Computed values

## Cp adsorbed on Al/Ni-terminated NiAl(110) precovered with 2.1 I per nm², surface cell area 0.94 nm²
RPBE//rev-vdW-DF2 results
remark: the same calculation in rev-vdW-DF2 missed its lab check on clean surfaces
formation energy (against CH4(g) and H2(g)): 7.11 eV
change in adsorption energy from the clean surface (positive if weaker): 0.02 eV

## quartz (SiO2) (P3221), F_{O}–F_{O}, charge +1, spin 1/2, about C1 symmetry, nucleus: F with 1 Si at 1.59 Å, part of the defect, 2.68 Å from the atom with the most spin
DFT-HSE06 results
remark: this charge is never the stable one
net spin on the atom (in its Voronoi cell): 0.108 electrons
net s spin on the atom (in its PAW sphere): 0.005 electrons
net p spin on the atom (in its PAW sphere): 0.071 electrons

## aqueous-phase scission of the Si-C linkage by F⁻ in the Si(CH3)3-CH3 cluster representing a low-κ organosilicate dielectric, reactants plus 3 explicit H2O, etchant conc. 1 M, direct non-adduct route
DLPNO-CCSD(T)/CBS//B3LYP-D4 plus ωB97M-V/SMD solvation results
remark: this method missed its lab check; the change with temperature is unreliable; B3LYP-D4 and ωB97M-V disagree, so the saddle may be misplaced
log10 of the Eyring rate per bond in s⁻¹ (80 °C, 1 mol/L of etchant): -18.6

## amorphous InGaZnO4 of low density (4.75 g/cm³), O atom (bonded to 2 Ga and 1 Zn; 3.68 Å from the defect) at an O vacancy holding two H (charge +2; as one H on metal and a hydroxyl; the missing O was bonded to 2 In and 1 Ga; nearest metals Ga at 1.7 Å, In at 2.0 Å, In at 2.4 Å, Ga at 3.3 Å and Zn at 3.8 Å)
LAK on r²SCAN geometries results
remark: such values missed their lab check; a learned potential made the glass
quadrupole coupling C_Q of ¹⁷O: 4.73 MHz

## bare Si(100) p(2×2) surface with tilted dimers, N atom (bonded to 2 C and Sn; N-C 1.45 Å, N-Sn 2.04 Å) of intact adsorbed Sn(NMe2)4, at a coverage of 0.85/nm²
r²SCAN ΔSCF on r²SCAN+rVV10 geometries results
remark: not checked against measurements; at best metastable, as a reacted form is lower
core-level N 1s binding-energy shift (relative to N bonded to 2 C and Sn in gaseous Sn(NMe2)4): -0.20 eV
initial-state part of the N 1s shift (relative to N bonded to 2 C and Sn in gaseous Sn(NMe2)4): 1.04 eV
final-state (screening) part of the N 1s shift (relative to N bonded to 2 C and Sn in gaseous Sn(NMe2)4): -1.24 eV

## a-Al2O3 with an OH site density of 7.2 sites/nm², reaction [C2H5O]* + Mo(cht)(CO)3 → [C2H5O]Mo(cht)(CO)2* + CO (Mo(cht)(CO)3 = tricarbonyl(cycloheptatriene)molybdenum) at a full inhibitor layer of ethanol (bound by EtOH + OH* → C2H5O* + H2O; 5.4 per nm²), less one molecule per cell,, 1.11 nm² supercell
optB88-vdW//r²SCAN+rVV10 results
remark: not checked against measurements; one patch of a glass that a learned potential made; the slab has a lower form
reaction energy (from the separated reactants to the adsorbed products): 0.13 eV
reaction energy (from the separated reactants to the separated products): 0.16 eV

## pseudomorphic V film on Nb(110), 3 monolayers
r²SCAN+rVV10 results
work function: 3.65 eV
shortest distance from the first layer to substrate Nb: 2.64 Å
Bader charge per atom of the first layer: 0.10 e
magnitude of the top layer's Hirshfeld spin moment per atom: 2.25 μB
top layer's d-band centre relative to the Fermi level: 0.76 eV

## β-Si3N4(0001) with 6.0 NH2/nm² and 6.0 NH/nm², band of the rock of NH2 bonded to Si (mixed with the bend of NH bonded to two Si; 7 modes per cell) at the reacting site before the step N-MoF5* + N2H4 → N-MoF4(NHNH2)* + HF (earlier: MoF6 binds at N-H and loses F as HF; one surface proton had also moved), cell area 1.5 nm²
DFT-PBEsol results
remark: not checked against measurements; less sure, as it couples to atoms that were held
infrared intensity (per cell, field normal to the surface): 6.3 km/mol

## splitting of RuH2(PF3)4* into RuH2(PF3)3* and PF3* on the RuAl(100) surface with aluminum as the outermost layer
optB88-vdW//rev-vdW-DF2 results
remark: the same calculation in rev-vdW-DF2 missed its lab check; only an estimate, as no saddle converged; the top lies below the separated reactants or products
activation barrier from the adsorbed reactant: -0.25 eV
energy of the transition state relative to the gas-phase reactant: -1.08 eV

## the bcc W(110) / about 5 Å of melt-quenched TaN / bcc W(110) junction, the lowest in energy of 3 small samples, listed from the bottom up, close-packed rows parallel
DFT-r2SCAN results
remark: this method missed its lab check; a learned potential made the glass; the film has reacted with the leads; it has moments that may be an artifact
rigid work of separation (at the weakest rigid cut): 4.57 J/m²
relaxed work of separation (at the weakest rigid cut): 2.95 J/m²
rigid work of separation (between the lower W and the TaN): 5.50 J/m²
rigid work of separation (between the TaN and the upper W): 6.32 J/m²

## a-In–Ga–Zn–O with cation ratio In:Ga:Zn = 5:1:6, O atom (bonded to 1 In and 3 Zn; 3.20 Å from the defect) at an O vacancy (charge +2; the missing O was bonded to 1 In, 1 Ga and 1 Zn; nearest metals Zn at 2.4 Å, Ga at 2.7 Å, In at 2.8 Å, Zn at 3.2 Å and Zn at 3.3 Å)
LAK on r²SCAN geometries results
remark: such values missed their lab check; a learned potential made the glass; the sign means little, as η is near 1
quadrupole coupling C_Q of ¹⁷O: -1.86 MHz

## Mo(C2H4)I3* on Mo(110)
optB88-vdW//rev-vdW-DF2 results
remark: the same calculation in rev-vdW-DF2 missed its lab check; some starts fell apart, so it may be short-lived
formation energy (against Mo(s), CH4(g), HI(g) and H2(g)): -5.44 eV

## pair of neutral I and Au atoms in vacuum, lowest electronic state found, relative to the separated-atom limit
scalar-relativistic Hartree-Fock results
remark: not checked against measurements
interaction energy (1.5 Å apart): 38.76 eV
interaction energy (1.6 Å apart): 24.75 eV
interaction energy (1.8 Å apart): 9.346 eV
interaction energy (2 Å apart): 2.582 eV
interaction energy (2.2 Å apart): -0.257 eV
interaction energy (2.4 Å apart): -1.279 eV

## MgO (Fm-3m), vacancy of Mg, charge -1, spin 1/2, about C4v symmetry
DD-PBE0 on HSE06 geometries results
remark: HSE06, which gave the structure, may spread the hole too far
net spin on all the Mg atoms: -0.01 electrons
net spin on all the O atoms: 1.01 electrons

## PF3⁻ + Pt(PF3)2 fragmentation channel in DEA to gaseous Pt(PF3)3
r²SCAN-D4//ωB97X-D3(BJ) results
remark: not checked against measurements
thermochemical threshold energy at 0 K: 1.66 eV

## Ni3Sn (P63/mmc)
TASK results
remark: not checked against measurements
Fermi surface area summed over both spins: 24.4 Å⁻²
mean Fermi velocity: 4.50 ×10⁵ m/s
density of states at the Fermi level: 0.493 states/(eV atom)

## anatase TiO2:Al,Ta (1 Al and 1 Ta at Ti sites, 16-formula-unit cell), Pmm2 symmetry, lowest in energy of the configurations tested, relaxed at zero stress, axes as in ideal anatase (a ≤ b)
DFT-PBEsol results
remark: the same calculation in PBEsol on the r2SCAN+rVV10 structure missed its lab check
optical permittivity along a: 6.48
optical permittivity along b: 6.48
optical permittivity along c: 5.95

## the product complex of the gas-phase abstraction MoOCl4 + CH3 → MoOCl3 + CH3Cl, doublet
PBE0-D3(BJ)//ωB97X-D3(BJ) results
remark: not checked against measurements
enthalpy at 298 K relative to the separated reactants: -195.5 kJ/mol

## P42/nmc-phase Hf0.5Zr0.5O2 with 3.12% Ge cation substitution and uncompensated vacancies on 3.12% of the O sites, σ = 0, single SQS configuration, Zr16Hf15GeO62
DFT-PBEsol results
remark: not checked against measurements
mean optical permittivity: 5.82

## vacant Pt site in free-standing monolayer 1T-PtS2
rev-vdW-DF2 results
remark: an unsure charge correction; such values missed their lab check
transition level above valence band (-1/-2): 2.47 eV
transition level below conduction band (-1/-2): -0.71 eV
transition level relative to the vacuum level (-1/-2): -4.10 eV

## polar o-phase (Pca21) Hf0.75Zr0.25O2 containing uncompensated O vacancies at a site concentration of 3.12%, zero stress, single Hf24Zr8O62 SQS, single domain, axis 1 ∥ long axis, axis 3 ∥ P (fluorite reference)
DFT-PBEsol results
remark: not checked against measurements
piezoelectric constant e33: -1.71 C/m²
piezoelectric constant e31: -1.40 C/m²
piezoelectric constant e32: -1.46 C/m²
piezoelectric constant e15: -0.21 C/m²
piezoelectric constant e24: 0.69 C/m²

## gas-phase ion-pair formation e⁻ + InMe2(nPr) → InMe2⁻ + nPr⁺ (rearranged) + e⁻
CCSD(T)//ωB97X-D3(BJ) results
remark: not checked against measurements
thermochemical threshold energy at 0 K: 8.54 eV

## otherwise clean Si(001)-2×1, with its top layer of Ge, reaction CH(CH3)2* → H* + C3H6(g) (β-hydride elimination; the group's β H atom goes to a surface Ge atom that is two bonds from its site) at the two atoms of one dimer (Ge-CH(CH3)2 and Ge-H), 2.36 nm² supercell
HSE06-D3(BJ)//r²SCAN+rVV10 results
remark: its k-points omit Γ, so the gap may be too wide
calculated gap of the thin slab with its surface states (before the step): 1.29 eV
highest occupied level of the slab (before the step, relative to vacuum): -5.34 eV
lowest unoccupied level of the slab (before the step, relative to vacuum): -4.05 eV
calculated gap of the thin slab with its surface states (at the transition state): 1.17 eV

## amorphous Ga-Zn oxide (Ga:Zn = 2:1), O atom (of those within 4 Å) whose 1s level changes most at an O vacancy (charge +2)
HSE06 on r²SCAN geometries results
remark: such values missed their lab check; a learned potential made the glass; some sites include a lasting rearrangement of the glass
size of the quadrupole coupling C_Q of ¹⁷O (mean over 6 sites): 4.87 MHz
size of the quadrupole coupling C_Q of ¹⁷O (lowest of 6 sites): 3.32 MHz
size of the quadrupole coupling C_Q of ¹⁷O (highest of 6 sites): 6.13 MHz
scatter (1σ) of the size of the quadrupole coupling C_Q of ¹⁷O (over 6 sites): 1.15 MHz

## gas-phase dissociative ionization e⁻ + BMe2(StBu) → BMe(StBu) + CH3⁺ + 2 e⁻
ωB97M-V//ωB97X-D3(BJ) results
remark: not checked against measurements
thermochemical threshold energy at 0 K: 14.00 eV

## bare (111) face of copper, reaction C6H13S* → C6H12 + SH* at a full inhibitor layer of hexanethiol (bound by HexSH → C6H13S* + ½ H2; 6.1 per nm²), 1.48 nm² supercell
r²SCAN+rVV10 results
length of the new H-S bond in the product: 1.36 Å

## the gas-phase dissociative ionization e⁻ + OH → O + H⁺ + 2 e⁻
ωB97M-V//ωB97X-D3(BJ) results
remark: not checked against measurements
thermochemical threshold energy at 0 K: 17.84 eV

## a free-standing (100) film of 6 cation layers cut from polar orthorhombic (Pca21) ZrO2, polar axis c, 1×2 cell, bare, doped with 2 Y for Zr and 1 O vacancy per 51 Å² cell, dopants in the middle layers
r²SCAN+rVV10 results
remark: not checked against measurements; the doped film is only metastable
solution energy (taking up bixbyite Y2O3 and giving off monoclinic ZrO2): 0.654 eV per Y
magnitude of the change on doping in the vacuum-level step: 0.33 eV

## gas-phase dissociative ionization e⁻ + Mn(MeCp) → Mn + MeCp⁺ + 2 e⁻
ωB97M-V//ωB97X-D3(BJ) results
remark: not checked against measurements; unsure, as CCSD(T) disagrees; a ground state's spin is unsure
thermochemical threshold energy at 0 K: 10.07 eV

## hydroxylated ZrO2(-111) in the monoclinic phase, with 4.5 bridging OH/nm², full inhibitor layer of butanal (bound by butanal + H* → C4H9O*), inhibitor coverage 3.0 nm⁻² (molecules), 1.33 nm² cell
ωB97M-V//r²SCAN+rVV10 results
remark: r2SCAN+rVV10 missed its lab check on layers' densities and losses
mean reaction energy per molecule: -1.51 eV
reaction energy of putting back the most weakly held molecule: -1.44 eV

## gas-phase fragmentation [IrO2I2]⁺ (rearranged structure) → O⁺ + IrOI2
ωB97M-V//ωB97X-D3(BJ) results
remark: not checked against measurements
dissociation energy at 0 K: 8.30 eV

## the gas-phase abstraction Ru(EtCp)(dmpd) + CH3 → Ru(cyclo[C(CHCH3)CHCHCHCH])(dmpd) + CH4, dmpd: 2,4-dimethylpentadienyl
transition-state theory with Eckart tunneling on r²SCAN-D4//ωB97X-D3(BJ) results
remark: not checked against measurements
log10 of the rate constant in cm³ molecule⁻¹ s⁻¹ (100 °C, high-pressure limit): -16.2
log10 of the rate constant in cm³ molecule⁻¹ s⁻¹ (200 °C, high-pressure limit): -15.7
log10 of the rate constant in cm³ molecule⁻¹ s⁻¹ (300 °C, high-pressure limit): -15.3
log10 of the rate constant in cm³ molecule⁻¹ s⁻¹ (400 °C, high-pressure limit): -14.9